DFT results

[DFT-LDA] Ti3Mo3Ru7 in R3m, No. 160, Hf dopant on a Mo site (next to 4 Mo and 12 Ru), 1 out of 12 (remark: doubtful: it includes the strain energy of another functional's geometry): energy of substitution = -1.91 eV